Simulation summary

With DFT-PBE, we obtain for Sr₇CaTi₈O₂₄ [Pm3̄m, No. 221] ((111) plane strained biaxially by -0.5%) an effective mass of electrons of 0.58 m_0.
Calculations on δ-H₃AlO₃ ((001) plane strained biaxially by +2%) with DFT (LDA) yield an effective mass of electrons of 0.43 m_0.
With SCAN, we obtain for Al₃P₂As [P3m1, No. 156] ((0001) plane strained biaxially by +2.4%) an effective mass of electrons of 0.33 m_0.
With AM05, we obtain for YGa₄N₅ [Immm, No. 71] an effective mass of electrons of 0.38 m_0.
Calculations on ordered Al₁.₅Ga₀.₅O₃ [Cm, No. 8] ((010) plane strained biaxially by -4.5%) with DFT (LDA) yield an effective mass of electrons of 0.37 m_0.
Calculations on HfSiO₄ [P3̄m1, No. 164] with DFT-PBE yield an effective mass of electrons of 0.78 m_0.
Calculations on ordered Sn₀.₂₅Si₀.₇₅S₂ [C2, No. 5] (+1.8% shear deformation between [010] and [001]) with DFT (r2SCAN) yield an effective mass of electrons of 0.65 m_0.
With mBJ, we obtain for SnGeS4 [P-3m1] (+1.12% shear strain between [11-20] and [0001]) (remark: doubtful) an effective mass of electrons of 0.51 m_0.
With DFT-PBEsol, we obtain for LaCN₂Cl [P2₁/m, No. 11] ((001) plane strained biaxially by +3%) an effective mass of electrons of 2.07 m_0.
Calculations on Ag₃Bi₂ScSe₆ [P3̄m1, No. 164] with DFT (r2SCAN) yield an effective mass of electrons of 0.16 m_0.
With DFT (r2SCAN), we obtain for MgLaLuO₄ [I4mm, No. 107] (at 9 GPa) an effective mass of electrons of 0.53 m_0.
Calculations on In2ScAlN4 [Cm] (-1% uniaxial strain along [100]) with DFT (r2SCAN) yield an effective mass of electrons of 0.21 m_0.
With DFT-PBE, we obtain for ordered Mg₀.₇₅Cd₀.₂₅O [Pm3̄m, No. 221] ((001) plane strained biaxially by +2%) an effective mass of electrons of 0.24 m_0.
With rVV10, we obtain for SnGe4SeTe4 [Cm] (-3% biaxial strain in the (100) plane, other dimensions held) an effective mass of electrons of 0.29 m_0.
With GLLB-SC, we obtain for orthorhombic SnSe [Pnma, No. 62] ((100) plane strained biaxially by +1.2%) an effective mass of electrons of 0.19 m_0.
With DFT-PBE, we obtain for ScInGa₂O₆ [Cm, No. 8] an effective mass of electrons of 0.30 m_0.
Calculations on Li₈SiGeO₈ [Amm2, No. 38] (uniaxially strained by +1% along [010]) with PBE+D3 yield an effective mass of electrons of 0.63 m_0.
Calculations on B₂PSb [R3m, No. 160] with DFT (r2SCAN) yield an effective mass of electrons of 0.31 m_0.
Calculations on Rb₂SiF₆ [Fm3̄m, No. 225] with MS2 yield an effective mass of electrons of 0.54 m_0.
With DFT-PBEsol, we obtain for GeSiO4 [Cc] (on the lattice of SnSiO4) an effective mass of electrons of 0.53 m_0.
With DFT-PBE, we obtain for SnSi2O6 [C2] (-1.6% biaxial strain in the (001) plane) an effective mass of electrons of 0.56 m_0.
Calculations on α-NaAlO2 [R-3m] with DFT-PBEsol yield an effective mass of electrons of 0.38 m_0.
With rev-vdW-DF2, we obtain for Ge8S2Se5Te [Pm] an effective mass of electrons of 0.26 m_0.
Calculations on ordered Si₀.₆₂₅Ge₀.₃₇₅ [P4̄3m, No. 215] ((111) plane strained biaxially by -2.4%) with GLLB-SC yield an effective mass of electrons of 0.31 m_0.